{"compound": "MnWI5", "space_group": "Ama2, No. 40", "method": "r2SCAN+U", "net magnetization [μB/atom]": 0.00}
{"compound": "cubic titanium hydride", "method": "PBE", "net magnetization [μB/atom]": 0.00}
{"compound": "CsBe2Br2F3", "space_group": "P-3m1, No. 164", "method": "HSE06", "net magnetization [μB/atom]": 0.00}
{"compound": "Li3MnO4", "space_group": "Pmn21", "method": "r2SCAN", "remark": "the magnetic order is undecided", "net magnetization [μB/atom]": 0.00}